Simulation summary

We ran DD-RSH-CAM on the point defect Ir_{As} in As2Se3 (C2/m, #12) (Wyckoff letter i, multiplicity 4, bonded to 6 Se, mean bond length 2.68 Å) (remark: this charge state isn't settled) and found that its distance from the Ir atom to its nearest neighbour, Se (charge 0) is 2.46 Å, its displacement of the Ir atom from the lattice site (charge 0) is 0.19 Å, its distance from the Ir atom to its nearest neighbour, Se (charge -2) is 2.47 Å and its displacement of the Ir atom from the lattice site (charge -2) is 0.25 Å. We ran optB88-vdW on rev-vdW-DF2 geometries on an ordered monolayer of the phosphonic acid C18H39O3P (R-PO(OH)2 → RPO3H* + H*, R = octadecyl, H* on a surface anion) on clean alpha-Al2O3 (1-102) (grafting density 2.74 molecules/nm², 2 per simulation cell) (remark: not checked against measurements; protons moved, so the layer isn't quite the equation's product) and found that its reaction energy per molecule (from the uncoated surface and the gas, negative if favourable) is -6.05 eV. We ran ωB97M-V//ωB97X-D3(BJ) on the reactant complex of the gas-phase abstraction Rh(EtCp)(chd) + OH → Rh(cyclo[C(CHCH3)CHCHCHCH])(chd) + H2O (doublet; chd: 1,3-cyclohexadiene) (remark: not checked against measurements) and found that its enthalpy at 298 K relative to the separated reactants is -150.0 kJ/mol. We ran B3LYP-D4/C-PCM on Si-Ge bond breaking by F⁻(aq) in SiGe modeled as a Si(GeH3)(OH)2-GeH3 cluster (no additional explicit H2O molecules, 1 mol/L etchant, associative route) (remark: this method missed its lab check; with so few waters the barrier may be far off; ωB97M-V's barriers for Ge and SiGe are far above those from measured etch rates) and found that its Gibbs energy rise at 25 °C (between the two points that set ωB97M-V's barrier) is 35.0 kJ/mol. When the band of the in-plane vibration of H bonded to three Mo (mixed with the up-and-down vibration of H bonded to three Mo; the higher in wavenumber of 2 such; one mode per cell) at the reacting site after the step NMe2* → MeN=CH2* + H* (earlier: NMe2 is adsorbed alone) on bare (110)-oriented Mo (in-plane cell area of 1.1 nm²) is calculated with r2SCAN+rVV10 (remark: such values missed their lab check in r2SCAN+rVV10; the product may have lower forms), the harmonic wavenumber is 822 cm-1 and the harmonic wavenumber with D in place of H is 583 cm-1. We ran r2SCAN+rVV10 on C_Se + V_Se (same atomic plane) in a free-standing 2H-MoSe2 ML (remark: such values missed their lab check) and found that its transition level above valence band (-1/-2) is 1.88 eV, its transition level below conduction band (-1/-2) is -0.31 eV and its transition level relative to the vacuum level (-1/-2) is -3.70 eV. We ran r2SCAN+rVV10 on flat-constrained layered hexagonal Al0.75Sc0.25N with 8.33% As substitution on the anion sublattice (zero stress, one Al36Sc12N44As4 special quasirandom structure (SQS)) and found that its volume per cation site is 22.91 Å³ and its c/a ratio is 1.288. We ran r2SCAN+rVV10//rev-vdW-DF2 on the reaction (Cp)* → CHCHCHCHCH* on Si-terminated Mo5Si3(110) (remark: not checked against measurements) and found that its reaction energy (each species adsorbed separately) is -0.34 eV. When NH3* → NH2* + H* on Rh(111) precovered with 11.9 F/nm² (in-plane cell area 1.01 nm²) is calculated with rev-vdW-DF2 (remark: this method missed its lab check on clean surfaces' barriers; any barrier to entering the layer is left out), the energy of the transition state relative to the gas-phase reactant is 0.29 eV. When SiBr3N(CH3)2/MoSi2(110) (tetragonal phase, Mo/Si-terminated) is calculated with detailed balance with unit sticking on RPBE//rev-vdW-DF2 (remark: the same calculation in rev-vdW-DF2 missed its lab check on binding energies; an adsorbate has partly split), the log10 of the desorption rate constant in s⁻¹ (200 °C) is 11.7, the log10 of the desorption rate constant in s⁻¹ (300 °C) is 12.7 and the log10 of the desorption rate constant in s⁻¹ (400 °C) is 13.3. When the Si-Si bond of the silicon cluster model SiF3-SiF3 undergoing oxidation by H2O2 in aqueous solution (multistep oxidation in 1 M etchant with 3 extra explicit solvent waters) is calculated with r2SCAN-D4/SMD//B3LYP-D4 (remark: this method missed its lab check; in ωB97M-V/SMD it lies below a neighboring minimum, so is no barrier from that side), the Gibbs energy of the first transition state relative to the separated reactants (Si-O forms, 25 °C) is 4.9 kJ/mol, the Gibbs energy of the second transition state relative to the separated reactants (25 °C) is 3.5 kJ/mol and the Gibbs energy of the fourth transition state relative to the separated reactants (Si-O forms and H transfer, 25 °C) is -15.9 kJ/mol. When Au_2 adsorbed on TMS-functionalized α-cristobalite SiO2(101) (2.4 O-TMS and 2.4 OH groups per nm²) (lowest-energy structure found, unreacted with the surface) is calculated with HSE06+D3(BJ)//r2SCAN+rVV10 (remark: the same calculation in r2SCAN+rVV10 missed its lab check; may include a change of the surface itself; an atom lies within the surface), the binding energy per atom against isolated adatoms (positive if bound) is 1.31 eV, the energy to detach one atom as an isolated adatom is 2.63 eV and the binding energy per atom against free atoms (positive if bound) is 1.83 eV. We ran r2SCAN molecular dynamics on one impact of a neutral 35 eV Ar atom on dimerized Si0.5Ge0.5(100) (2×1) with one Cl adsorbed on every dimer atom (0° incidence, aimed 0.1 Å from the midpoint of the widest opening between the uppermost atoms, line of flight 1.85 Å from a Ge atom lying 1.2 Å beneath the top and 0.23 Å from another Ge atom lying 2.5 Å beneath the top, T_slab = 0 K, depths below the topmost host atom (negative above)) (remark: one trajectory, not a mean) and found that its kinetic energy of the slab (at 234.2 fs) is 3.87 eV, its kinetic energy of the slab (at 276.2 fs) is 4.66 eV and its kinetic energy of the slab (at 360.2 fs) is 4.09 eV. We ran r2SCAN+rVV10 on ZrO2:Sn (Pca2₁, Sn on 6.25% of cation sites) (film orientation (001), biaxial strain 0%, one Zr30Sn2O64 SQS, switching path: uniform, via tetragonal) and found that its volume per cation site (at the transition state) is 33.99 Å³ and its computed band gap (at the transition state) is 4.46 eV. We ran r²SCAN on an O atom (bonded to 1 Ga and 3 Zn; 3.29 Å from the defect) at interstitial H (charge +1; as a hydroxyl; nearest metals Zn at 2.5 Å, Zn at 2.5 Å, Zn at 2.5 Å, Zn at 2.8 Å and Zn at 2.8 Å) in amorphous Ga-Zn oxide (Ga:Zn = 1:2) (remark: not checked against measurements; a learned potential made the glass; without the cell's charged background, about 0.2 eV higher per unit of positive charge; with the core hole its sign may differ) and found that its initial-state O 1s binding-energy shift (relative to its element's mean in the defect-free film) is 0.45 eV and its initial-state O 1s binding-energy shift (relative to the same atom without the defect) is -0.09 eV. We ran PBEsol at r2SCAN's lattice on C on N's site next to Sc on Al's site in wurtzite AlN (P63mc) (charge +3, C1 symmetry) and found that its bond length C-N (at the defect) is 1.377 Å.